Simulation summary

pair of bare Cu(111) and, as its reference, amorphous Al2O3 with 7.2 OH/nm², initial uptake of trimethylaluminium after the inhibitor bis(dimethylamino)dimethylsilane (100 Pa; a full layer wherever it stays), precursor partial pressure 10 Pa
functional: transition-state theory on optB88-vdW//r2SCAN+rVV10 (no better than guessing on published processes)
remark: r2SCAN+rVV10 missed its lab check on sticking probabilities; first steps on ideal surfaces, not a film's selectivity; one patch of a glass that a learned potential made; the limits are for a further step that takes 1 s or no time; the slab has a lower form; this approach missed its lab check on selectivity
log10 uptake-rate ratio, Cu(111) over Al2O3, at 150 °C (lower bound): -8.4
upper end of the range of log10(rate on Cu(111) / rate on Al2O3) for uptake at 150 °C: 0.2